DFT results

tetradymite-type Sb₂SeTe₂, +1.6% (0001) biaxial strain, out-of-plane dimension fixed / PET-OMat-S+D3(BJ) (machine-learned potential) / energy relative to the unstrained cell 3.750 meV/atom / mean in-plane stress, positive in tension 1.238 GPa
rutile germanium(IV) oxide (P4₂/mnm, tetragonal), under +6.75% shear between [100] and [001] / PET-MAD-S 1.6 (machine-learned potential) / energy relative to the unstrained cell 20.48 meV/atom / shear stress 10.36 GPa
sodium zinc oxide (Na₂Zn₂O₃) (P4₃2₁2, tetragonal), +1% equibiaxial strain in (100) / PET-OMat-S+D3(BJ) (machine-learned potential) / energy relative to the unstrained cell 0.780 meV/atom / mean in-plane stress, positive in tension 0.945 GPa
Ba2CaWO6 (I4/m), +2.4% biaxial strain in the (110) plane / DFT-PBE / energy relative to the unstrained cell 12.51 meV/atom / mean in-plane stress, positive in tension 5.227 GPa